First-principles data

* amorphous Ga-Zn oxide (Ga:Zn = 5:1), Ga atom (bonded to 4 O at 1.81 to 1.85 Å) (the 3rd highest in coupling of 3 such), defect-free, quenched sample 6: r²SCAN (remark: such values missed their lab check; a learned potential made the glass) ⁷¹Ga QCC (C_Q) -14.0 MHz, EFG asymmetry parameter η 0.12
* amorphous InGaZnO_x (In/Ga/Zn molar ratio 3/2/1), Ga atom (bonded to 4 O; 2.96 Å from the defect) at an O vacancy with one H 2.8 Å away (charge -1; as H on metal; the missing O was bonded to 4 In; the metals nearest to the vacant site are In at 1.7 Å, In at 2.0 Å, In at 2.2 Å, In at 2.4 Å and Ga at 3.4 Å): HSE06 on r2SCAN geometries (remark: such values missed their lab check; a learned potential made the glass; it may ionize in a larger cell; metals trap two of the electrons, and in HSE06 such forms are almost never as stable as charge +1) ⁷¹Ga QCC (C_Q) 17.5 MHz
* amorphous GaZnO_x (Ga/Zn = 2/1), Ga atom (bonded to 4 O at 1.82 to 1.88 Å) (the higher in coupling of 2 such), defect-free, quenched sample 6: r²SCAN (remark: such values missed their lab check; a learned potential made the glass) ⁷¹Ga QCC (C_Q) 17.4 MHz, EFG asymmetry parameter η 0.54
* amorphous InGaO_x (In/Ga = 1/5), Ga atom (bonded to 4 O at 1.83 to 1.92 Å), defect-free, quenched sample 6: r²SCAN (remark: such values missed their lab check; a learned potential made the glass) ⁷¹Ga QCC (C_Q) 20.1 MHz, EFG asymmetry parameter η 0.27
* amorphous InGaZnO_x (In/Ga/Zn molar ratio 1/3/2), Ga atom (bonded to 4 O; 3.58 Å from the defect) at an O vacancy (charge +2; the missing O was bonded to 2 Ga; nearest metals Ga at 1.6 Å, Ga at 2.7 Å, Zn at 2.8 Å, Ga at 3.1 Å and In at 3.5 Å): r²SCAN (remark: such values missed their lab check; a learned potential made the glass; includes a lasting rearrangement of the glass) ⁷¹Ga QCC (C_Q) 24.3 MHz, EFG asymmetry parameter η 0.13
* amorphous InGaZnO_x (In/Ga/Zn molar ratio 1/4/1), Ga atom (bonded to 4 O at 1.81 to 1.87 Å) (the higher in coupling of 2 such), defect-free, quenched sample 5: HSE06 on r2SCAN geometries (remark: such values missed their lab check; a learned potential made the glass) ⁷¹Ga QCC (C_Q) 11.8 MHz
* amorphous In-Ga oxide (In:Ga = 1:2), Ga atom (bonded to 4 O at 1.77 to 1.93 Å), defect-free, quenched sample 7: r²SCAN (remark: such values missed their lab check; a learned potential made the glass) ⁷¹Ga QCC (C_Q) -21.6 MHz, EFG asymmetry parameter η 0.35
* amorphous GaZnO_x (Ga/Zn = 1/1), Ga atom (bonded to 3 O and 2 H; to 4 O without the defect; 1.70 Å from the defect) at an O vacancy holding two H (charge 0; as two H on metals; the missing O was bonded to 2 Ga and 1 Zn; nearest metals Ga at 1.7 Å, Ga at 2.0 Å, Zn at 2.4 Å, Zn at 3.0 Å and Zn at 3.3 Å): LAK on r2SCAN geometries (remark: such values missed their lab check; a learned potential made the glass) ⁷¹Ga QCC (C_Q) 15.0 MHz
* amorphous InGaZnO_x (In/Ga/Zn molar ratio 2/3/1), Ga atom (neighbours O at 1.81, 1.84, 1.87 and 1.89 Å; nearest metal Ga at 2.92 Å; 2.33 Å from the defect) at an O vacancy (charge +2; the missing O was bonded to 1 In, 2 Ga and 1 Zn; nearest metals Zn at 2.2 Å, Ga at 2.3 Å, Ga at 2.3 Å, In at 2.5 Å and Ga at 3.3 Å): r²SCAN (remark: such values missed their lab check; a learned potential made the glass; includes a lasting rearrangement of the glass) ⁷¹Ga QCC (C_Q) -15.7 MHz, EFG asymmetry parameter η 0.60
* amorphous InGaO_x (In/Ga = 1/1), Ga atom (neighbours O at 1.83, 1.85 and 1.86 Å; H at 1.64 Å; nearest metal In at 3.17 Å; 1.64 Å from the defect) at an O vacancy holding one H (charge -1; as H on metal; the missing O was bonded to 1 In and 2 Ga; nearest metals Ga at 1.7 Å, In at 2.0 Å, Ga at 3.0 Å, Ga at 3.5 Å and Ga at 3.5 Å): r²SCAN (remark: such values missed their lab check; a learned potential made the glass; it may ionize in a larger cell; metals trap two of the electrons, and in HSE06 such forms are almost never as stable as charge +1; includes a lasting rearrangement of the glass) ⁷¹Ga QCC (C_Q) 13.5 MHz, EFG asymmetry parameter η 0.49
* amorphous Ga-Zn oxide (Ga:Zn = 1:2), Ga atom (bonded to 4 O; 3.89 Å from the defect) at an O vacancy holding two H (charge 0; as two H on metals; the missing O was bonded to 1 Ga and 3 Zn; nearest metals Ga at 1.7 Å, Zn at 2.2 Å, Zn at 2.4 Å, Zn at 2.5 Å and Zn at 3.3 Å): r²SCAN (remark: such values missed their lab check; a learned potential made the glass; includes a lasting rearrangement of the glass) ⁷¹Ga QCC (C_Q) 14.7 MHz, EFG asymmetry parameter η 0.87
* amorphous InGaZnO_x (In/Ga/Zn molar ratio 2/1/3), Ga atom (bonded to 4 O at 1.83 to 1.89 Å), defect-free, quenched sample 6: HSE06 on r2SCAN geometries (remark: such values missed their lab check; a learned potential made the glass) ⁷¹Ga QCC (C_Q) 16.5 MHz
* amorphous InGaO_x (In/Ga = 2/1), Ga atom (neighbours O at 1.83, 1.86, 2.08 and 2.11 Å; H at 1.54 Å; nearest metal In at 3.20 Å; 1.54 Å from the defect) at an O vacancy holding two H (charge 0; as two H on metals; the missing O was bonded to 1 In and 2 Ga; nearest metals Ga at 1.9 Å, Ga at 2.0 Å, In at 2.5 Å, In at 3.1 Å and In at 3.3 Å): HSE06 on r2SCAN geometries (remark: such values missed their lab check; a learned potential made the glass) ⁷¹Ga QCC (C_Q) -36.2 MHz, EFG asymmetry parameter η 0.68
* amorphous GaZnO_x (Ga/Zn = 1/5), Ga atom (bonded to 5 O at 1.87 to 2.30 Å), defect-free, quenched sample 7: r²SCAN (remark: such values missed their lab check; a learned potential made the glass; the sign means little, as η is near 1) ⁷¹Ga QCC (C_Q) -14.9 MHz, EFG asymmetry parameter η 0.93
* Ga₂O₃ with an amorphous structure, Ga atom (bonded to 4 O; to 5 O without the defect; 2.46 Å from the defect) at interstitial H (charge -1; as H on metal; nearest metals Ga at 1.5 Å, Ga at 2.5 Å, Ga at 2.8 Å, Ga at 3.0 Å and Ga at 3.2 Å): r²SCAN (remark: such values missed their lab check; a learned potential made the glass; usually not the lowest form at this charge; includes a lasting rearrangement of the glass) ⁷¹Ga QCC (C_Q) 17.9 MHz, EFG asymmetry parameter η 0.64
* amorphous InGaZnO_x (In/Ga/Zn molar ratio 4/1/1), Ga atom (bonded to 5 O; 3.56 Å from the defect) at interstitial H (charge -1; as a hydroxyl; nearest metals In at 2.6 Å, In at 2.7 Å, In at 2.7 Å, In at 2.7 Å and In at 2.7 Å): LAK on r2SCAN geometries (remark: such values missed their lab check; a learned potential made the glass; the structure isn't a minimum in HSE06; it may ionize in a larger cell; metals trap two of the electrons, and in HSE06 such forms are almost never as stable as charge +1) ⁷¹Ga QCC (C_Q) -12.6 MHz